Computed values

Task: estimate the r2SCAN molecular dynamics result for one impact of a neutral 25 eV He atom on bare W(100) slab (normally incident, aimed 1.86 Å from one top-layer W atom and 1.99 Å from another, substrate temperature 0 K, depths relative to the highest substrate atom, negative above it) (remark: one trajectory, not a mean).
Answer: E_kin,proj(t = 456.3 fs) 0.43 eV